DFT results

crystal	symmetry	system	method	remark	result
Ga3AlBSb5	R3m, #160	-	N12	-	computed band-gap energy 0.00 eV
Hf3SnS7Se	P3m1, #156	-	DFT-LDA	-	computed minimum direct band gap 1.199 eV
TaTi2SiC4	P3m1, #156	biaxially strained by -1.5% in the (10-10) plane	r2SCAN meta-GGA	-	unit-cell edge length c 10.71 angstrom; density ρ 5.868 g/cm^3; mean distance to the closest neighbouring atom 1.967 angstrom; shortest bond length from C to its first coordination sphere 1.864 angstrom; maximum first-shell bond length around carbon 2.112 angstrom; strain along the (10-10) plane normal 1.304 %
FrK2NbO4	I-42m, #121	[110], [001] shear strain component = +1.5%	B3PW91	-	computed minimum direct band gap 5.499 eV
VZnHgGa	Amm2, #38	-	r2SCAN meta-GGA	-	electronic DOS in a window of about ±0.4 eV centered on the Fermi energy 0.450 states/eV per atom; relative energy vs. Pmmm ordering 3.395 meV per atom
C5H8F4N2O	C2/c, #15	-	r²SCAN+rVV10	-	computed band-gap energy 4.84 eV
stannic sulfide	R-3m, #166	external pressure of 2 GPa	rev-vdW-DF2	-	volume per atom 21.8 Å3/atom
Co3Ni	P63/mmc	-2.4% uniaxial strain along [1-100]	DFT (PBEsol)	-	magnetization M 1.36 μ_B/atom
Cu2ZnTiS2Se2	Ama2, #40	-	DFT (PBEsol)	-	electronic DOS in a window of about ±0.4 eV centered on the Fermi energy 0.453 states/eV per atom; degree of spin polarisation around EF 18.96 %; largest atomic spin magnetic moment 0.243 Bohr magnetons; relative energy vs. Fmm2 ordering 64.25 meV per atom
InAlTe2	R3m	-	PET-OMAD-S (machine-learned potential)	without LO-TO splitting	ω_max(Γ) 268 1/cm
Mg6Rh2Pt	P-3m1, #164	-	PET-OMAD-S (machine-learned potential)	-	bulk modulus B 79 GPa
Ti3AsO2	P-3m1, #164	-	HSE06 hybrid DFT	-	formation energy -1.70 eV atom⁻¹
MoReTe4	P21/m, #11	-	r²SCAN+D3(BJ)	-	unit-cell edge length a 6.292 angstrom; unit cell dimension b 3.467 angstrom; unit-cell edge length c 14.11 angstrom; density ρ 8.578 g/cm^3; mean distance to the closest neighbouring atom 2.698 angstrom; lattice parameter β (conventional cell) 94.65 deg
CeLu2In3	P4/mmm, #123	-	DFT (PBEsol)	-	electronic DOS in a window of about ±0.2 eV centered on the Fermi energy 1.506 states/eV per atom; degree of spin polarisation around EF 45.77 %; largest atomic spin magnetic moment 0.645 Bohr magnetons
FeNb2S6	Cc, #9	-	DFT (PBEsol)	doubtful: it includes the strain energy of another functional's geometry	energy relative to the Cm ordering with 67% unlike pairs 43.77 meV per atom
C31H16Br2N9	P-1, #2	-	B1WC	-	computed band-gap energy 0.31 eV
MnNiGe	P63/mmc, #194	90° spiral spin structure	r2SCAN meta-GGA	-	largest atomic spin magnetic moment 3.757 Bohr magnetons
Pb2CdSnSe4	Cmmm, #65	-	DFT (PBEsol)	-	frequency of the lowest Γ-point optical mode (negative values denote imaginary frequencies) 27.83 1/cm; reflectivity at 589 nm 54.61 %; k at 589 nm 2.704; n at 193 nm 1.060; k at 193 nm 1.550
PdFe4	C2/m, #12	-	DFT (PBEsol)	doubtful: it relaxed to a cell whose proportions differ from the given one's by over 8%	volume per atom 12.0 Å3/atom
RuCo2Ni2Si10	R3m, #160	external pressure of 3 GPa	r²SCAN+rVV10	-	electronic DOS in a window of about ±0.4 eV centered on the Fermi energy 0.249 states/eV per atom
CoNiAs	F-43m	-	PET-OMat-S (machine-learned potential)	-	bulk modulus B 163 GPa
Mn2CoS2O4	Cm, #8	+1.6% strain applied along the [010] axis	HSE06 hybrid DFT	-	computed band-gap energy 0.00 eV
InAl3AsSb3	Pmm2	-	SOGGA11	-	polycrystalline shear wave velocity 2.005 km s⁻¹; Debye temperature from elastic constants 218.5 K
KBiHfTiO6	F-43m, #216	-	DFT (PBEsol)	-	volume per atom 12.7 Å3/atom
Rb2AgCrI6	P-3m1, #164	FM state	DFT (PBEsol)	-	largest atomic spin magnetic moment 2.989 Bohr magnetons
C6H12	P21/c, #14	external pressure of 2 GPa	r²SCAN+D3(BJ)	-	average electron effective mass 1.35 m_e
WSnO4	P213	-	optB86b-vdW	-	hole effective mass mh* harmonically averaged over directions 4.698 m_e
Au8Ag2InGa	C2/m, #12	ordered C2/m structure	HSE06 hybrid DFT	-	electronic DOS in a window of about ±0.4 eV centered on the Fermi energy 0.247 states/eV per atom
L12 Mn3Ge	Pm-3m, #221	-	PET-OMat-S (machine-learned potential)	-	volume per atom 12.2 Å3/atom
3R-copper indium oxide	-	-1% strain applied along the [1-100] axis	DFT (PBEsol)	-	strain-induced change in total energy 0.714 meV per atom; uniaxial stress (+ tensile, − compressive) -1.294 GPa
Heusler NbCo2Al	Fm-3m	at 2 GPa	GAM	-	volume per atom 13.1 Å3/atom
TaPt2Ni	I-4m2, #119	-	r2SCAN meta-GGA	-	volume per atom 14.5 Å3/atom